Q: What does rev-vdW-DF2 give for CH2C(C)CH2_ads on ruthenium (0001) (remark: this method missed its lab check)?
A: The energy of formation from CH4(g) and H2(g) is 3.20 eV.

Q: What does optB88-vdW//rev-vdW-DF2 give for SiHN(C(CH3)(NCH3))(CH3) adsorbed on Si-terminated NiSi2(111) (remark: the same calculation in rev-vdW-DF2 missed its lab check)?
A: The formation energy with CH4(g), NH3(g), SiH4(g) and H2(g) as reference species is 2.83 eV.

Task: estimate the HISS result for Cl on O's site in amorphous In-Ga-Zn oxide (In:Ga:Zn = 3:1:1) (at an O site originally bonded to Zn at 1.96 Å, Zn at 2.06 Å, In at 2.08 Å, Zn at 2.14 Å, Fermi level at the conduction band minimum, against ½Cl2 and ½O2) (remark: a learned potential made the glass; not checked against measurements; one site in one model).
Answer: E_form, charge state +1 1.28 eV

Task: estimate the HISS result for amorphous indium gallium zinc oxide (In:Ga:Zn = 5:1:6 in atomic ratio) with interstitial chlorine (at a site where it rests at charge -1 as a chloride ion, with Cl bonded to Zn at 2.32 Å, In at 2.52 Å, Zn at 2.60 Å, Zn at 2.79 Å, Fermi level at the conduction band minimum, against ½Cl2) (remark: a learned potential made the glass; not checked against measurements; one site in one model).
Answer: E_form, charge state -1 -1.36 eV

Task: estimate the rev-vdW-DF2 result for O adatom on Co/Si-terminated CoSi2(110) (remark: this method missed its lab check).
Answer: energy of formation from H2O(g) and H2(g) -1.31 eV

Q: What does rev-vdW-DF2 give for Ti(C6H6)(NH3)/TiN(100) with mixed N/Ti termination (remark: this method missed its lab check)?
A: The formation energy ΔEf with respect to solid titanium and gaseous CH4, NH3 and H2 is 5.18 eV.

Q: What does optB88-vdW//rev-vdW-DF2 give for CCHC on the (211) surface of rhodium precovered with 19.7 oxygen atoms per nm² (in-plane cell area 1.07 nm²) (remark: the same calculation in rev-vdW-DF2 missed its lab check on clean surfaces; the surface itself rearranges; the layer rearranges into a higher form than its reference, and a lower one may exist; may include a further rebuilding of the surface)?
A: The energy of formation from CH4(g) and H2(g) is 5.57 eV and the E_ads − E_ads(clean surface), positive if weaker is 2.09 eV.

Q: What does hybrid DFT (HSE06) give for interstitial H atom in the vicinity of the a-Al2O3/a-InGa3Zn2O8 interface (d = 0.1 Å from interface 2 into a-InGa3Zn2O8, bonding: 1 O (q = +1), 1 Ga + 1 In (q = -1), EF = VBM of a-InGa3Zn2O8, reference: molecular H2) (remark: one site in one model; not checked against measurements)?
A: The E_form(q = -1) is 4.01 eV.

Task: estimate the DD-PBE0 result for the O-site F dopant in a-InGaZnO4 (3 K/ps quench) (O site, original bond lengths Ga–O 1.88 Å, Zn–O 2.02 and 2.10 Å, In–O 2.29 Å, EF at the CBM, referenced to ½F2 and ½O2) (remark: a learned potential made the glass; not checked against measurements; one site in one model; the ion has left its site, so it's more like an interstitial near a neutral vacancy).
Answer: E_form, charge state -1 0.21 eV

Task: estimate the optB86b-vdW on r2SCAN geometries result for the neutral vacancy in osmium (space group P6_3/mmc, #194) (remark: not checked against measurements).
Answer: defect formation energy, ΔEf 3.31 eV

Task: estimate the rev-vdW-DF2 result for the SiHCl2 adsorbate on a Si/Ti-terminated (131) slab of C54-type TiSi2 (bulk axes a < b < c) (remark: this method missed its lab check; some starts fell apart, so it may be short-lived).
Answer: formation energy referenced to gas-phase HCl, SiH4 and H2 -3.55 eV

Q: What does RPBE//rev-vdW-DF2 give for CHCHCCCH/NiSi(111) with mixed Ni/Si termination (remark: the same calculation in rev-vdW-DF2 missed its lab check)?
A: The energy of formation from CH4(g) and H2(g) is 7.42 eV.